Compound	Symmetry	Case	Functional	Remark	Result	experiment
Ag2BaSSiTe3	Cm, #8	substitutional B on the Si site, 1 in 4	optB88-vdW	doubtful: it includes the strain energy of another functional's geometry	energy of substitution 1.06 eV	-
Ge3HfLa2Rh4	P-4m2, #115	neutral Rh vacancy defect (site 1 of 3), 30-atom cell, from the pure elements	r2SCAN meta-GGA	-	formation enthalpy 2.07 eV	-
FeIr2Rh	Pmm2	(110) surface, 6.5 Å film	DFT (PBEsol)	not the ground state	magnetic moment 0.63 μB/atom	-
AgCNO	P2_1/m, #11	substitutional Se on the Ag site, 1 in 8	r2SCAN meta-GGA	-	total spin moment m_s of the cell 1 μ_B; maximum site-projected spin moment 0.334 μ_B	-
In2TiZn	P4/mmm, #123	substitutional Mn on the Ti site, 12.5% Mn	HSE12s	doubtful: the cells may be in different spin or electronic states, so their differences needn't come from the stated change	electronic DOS in a window of about ±0.4 eV centered on the Fermi energy 0.261 states/eV per atom	-
Mg5ZnO6	R32	H substituting for O (site 1 of 3), 1 in 24	HSE06 hybrid DFT	-	calculated width of the largest electronic gap close to E_F 4.401 eV; calculated gap between the highest occupied and lowest unoccupied levels 0.000 eV	-
BaCuSi	P4/nmm, #129	-	rVV10	-	electronic DOS in a window of about ±0.2 eV centered on the Fermi energy 0.544 states/eV per atom	-
Pd5Pt3	R-3m, #166	neutral Pt-on-Pd antisite defect (site 1 of 3), 32-atom cell	DFT (PBEsol)	-	electronic DOS in a window of about ±0.4 eV centered on the Fermi energy 1.619 states/eV per atom	-
tungsten dinitride	P6_422, #181	(11-20)-oriented surface, 12.6 Å film	HSE06 hybrid DFT	doubtful: it includes the strain energy of another functional's geometry	surface energy per unit area 2.77 J/m^2	-
F8Ni2SrZn	Cmmm, #65	-	WC	doubtful: it includes the strain energy of another functional's geometry	heat of formation -2.37 eV atom⁻¹	-
Bi2Ge2Te5	R3m, #160	substitutional Sb on the Bi site (site 2 of 2), 1 in 8	optPBE-vdW	-	energy of substitution 0.22 eV	-
rhombohedral europium oxide fluoride	-	(0001)-oriented surface, 6.4 Å film	PBEsol+SOC	-	surface energy per unit area 0.99 J/m^2	-
SrMoNiP2	I-4m2	(100) surface, 3.9 Å film	PET-OMat-S (machine-learned potential)	-	surface energy per unit area 1.19 J/m^2	-
NbTa5	R-3m, #166	-	LDA (VWN)	-	electronic DOS in a window of about ±0.4 eV centered on the Fermi energy 1.008 states/eV per atom	-
GaMgNiRu	F-43m, #216	(110)-oriented surface, 10.5 Å film	HSE06 hybrid DFT	-	calculated energy gap 0.00 eV	-
BeHSbSr	P3m1, #156	(11-20)-oriented surface, 4.2 Å film	PET-OMat-S (machine-learned potential)	-	surface energy per unit area 0.64 J/m^2	-
CaAl2O4	P21/m	(010) surface, 3.8 Å film	DFT (PBEsol)	-	calculated minimum direct band gap 3.926 eV	-
NbPO5	P4/nmm	Sn substituting for Nb, 1 in 4	HSE06 hybrid DFT	doubtful: it includes the strain energy of another functional's geometry	energy of substitution 6.89 eV	-
Ga5Ge	Cmmm, #65	(100)-oriented surface, 11.7 Å film	r2SCAN meta-GGA	-	surface energy per unit area 0.36 J/m^2	-
AuNb	Cmme, #67	(100)-oriented surface, 7.2 Å film	rVV10	doubtful: it includes the strain energy of another functional's geometry	surface energy per unit area 1.82 J/m^2	-
UPS	P4/nmm	-	HSEsol	-	maximum site-projected spin moment 1.823 μ_B	ordered moment 1.6 μB (ZrSiS type, for U)
FeIr2	C2/m, #12	-	MACE-MPA-0 (machine-learned potential)	not the ground state	volume 13.6 Å3/atom	-
Fe2IrZn	Cmmm	neutral Zn vacancy, 32-atom cell, from the pure elements	MACE-MPA-0 (machine-learned potential)	-	formation enthalpy 1.50 eV	-
antifluorite Mg2Ge	Fm-3m	Be substituting for Mg, 1 in 32	mBEEF	-	energy of substitution 1.34 eV	-